Simulation summary

When amorphous HfO2 covered by Ti3Sn is calculated with DFT-r2SCAN (remark: a learned potential made the glass; this method failed a lab check: effective work function on HfO₂), the effective work function (EWF) is 3.60 eV.
When amorphous Al2O3 covered by TaSi3 is calculated with DFT-r2SCAN (remark: a learned potential made the glass; this method failed a lab check: effective work function on HfO₂), the effective work function (EWF) is 4.15 eV.
When amorphous ZrO2 covered by Sr3Hf is calculated with DFT-r2SCAN (remark: a learned potential made the glass; this method failed a lab check: effective work function on HfO₂), the effective work function (EWF) is 3.55 eV.
When amorphous HfO2 covered by Mg3Hf is calculated with DFT-r2SCAN (remark: a learned potential made the glass; this method failed a lab check: effective work function on HfO₂), the effective work function (EWF) is 3.31 eV.
We ran DFT-r2SCAN on amorphous HfO2 covered by Cr3Rh (remark: a learned potential made the glass; this method failed a lab check: effective work function on HfO₂) and found that its effective work function (EWF) is 4.00 eV.
We ran DFT-r2SCAN on amorphous HfO2 covered by Nb3Tc (remark: a learned potential made the glass; this method failed a lab check: effective work function on HfO₂) and found that its effective work function (EWF) is 3.79 eV.
We ran DFT-r2SCAN on amorphous Al2O3 covered by Ti3Ir (remark: a learned potential made the glass; this method failed a lab check: effective work function on HfO₂) and found that its effective work function (EWF) is 3.76 eV.
We ran DFT-r2SCAN on Ti3Nb on amorphous Al2O3 (remark: a learned potential made the glass; this method failed a lab check: effective work function on HfO₂) and found that its effective work function (EWF) is 3.75 eV.
We ran DFT-r2SCAN on amorphous SiO2 covered by Nb3Mn (remark: a learned potential made the glass) and found that its effective work function (EWF) is 3.87 eV, its work function Φ of the detached electrode is 3.74 eV and its W_sep (unrelaxed) is 2.27 J/m².
When Cr3Ir on amorphous HfO2 is calculated with DFT-r2SCAN (remark: a learned potential made the glass; this method failed a lab check: effective work function on HfO₂), the effective work function (EWF) is 4.08 eV.
When amorphous HfO2 covered by Os is calculated with DFT-r2SCAN (remark: a learned potential made the glass; this method failed a lab check: effective work function on HfO₂), the effective work function (EWF) is 4.40 eV.
When amorphous SiO2 covered by Pt3Ca is calculated with DFT-r2SCAN (remark: a learned potential made the glass), the effective work function (EWF) is 3.47 eV, the work function Φ of the detached electrode is 2.74 eV and the W_sep (unrelaxed) is 1.23 J/m².
When Hf3Sc on amorphous SiO2 is calculated with DFT-r2SCAN (remark: a learned potential made the glass), the effective work function (EWF) is 3.50 eV, the work function Φ of the detached electrode is 3.21 eV and the W_sep (unrelaxed) is 3.01 J/m².
When Ca3Al on amorphous SiO2 is calculated with DFT-r2SCAN (remark: a learned potential made the glass), the effective work function (EWF) is 2.89 eV and the work function Φ of the detached electrode is 2.76 eV.
When Zr3Nb on amorphous SiO2 is calculated with DFT-r2SCAN (remark: a learned potential made the glass), the effective work function (EWF) is 3.61 eV, the work function Φ of the detached electrode is 3.35 eV and the W_sep (unrelaxed) is 3.11 J/m².
We ran DFT-r2SCAN on Rh3Mo on amorphous HfO2 (remark: a learned potential made the glass; this method failed a lab check: effective work function on HfO₂) and found that its effective work function (EWF) is 4.41 eV.